Simulation summary

r2SCAN+rVV10 with HSE06 band edges run on orthorhombic BaBr₂(100)/tetragonal InGaAs₂(112) [zincblende (110)] finished: valence-band edge of BaBr₂ above that of InGaAs₂ = -2.56 eV, conduction-band edge of BaBr₂ above that of InGaAs₂ = 2.07 eV